Computed values

r2SCAN run on SrPd12Si6 (R-3m) finished: Fermi-level density of states = 0.42 per eV per atom
r2SCAN run on ScFe2Pd9 (P4/mmm) finished: Fermi-level density of states = 0.51 per eV per atom
r2SCAN run on Ta2VRu (Fm-3m) finished: Fermi-level density of states = 0.47 per eV per atom
r2SCAN run on BiU2N2 (I4/mmm) finished: Fermi-level density of states = 0.58 per eV per atom
r²SCAN+rVV10 run on Ca4AuBiO (I4mm) finished: Fermi-level density of states = 0.24 per eV per atom
r2SCAN run on Dy2Ni3Si5 (Ibam) finished: Fermi-level density of states = 0.24 per eV per atom
r2SCAN run on Cu3Zn4 (P63/m) finished: Fermi-level density of states = 0.26 per eV per atom
r2SCAN run on Pd3Sn2As (Cmc21) finished: Fermi-level density of states = 0.31 per eV per atom
r2SCAN run on Zr3PdZn2 (P4/mmm) finished: Fermi-level density of states = 0.64 per eV per atom
r2SCAN run on FePd3 (P63/mmc) finished: Fermi-level density of states = 0.45 per eV per atom
r2SCAN run on Ca3Ag9In2 (Immm) finished: Fermi-level density of states = 0.38 per eV per atom
r2SCAN run on Pd5Al3 (Pbam) finished: Fermi-level density of states = 0.35 per eV per atom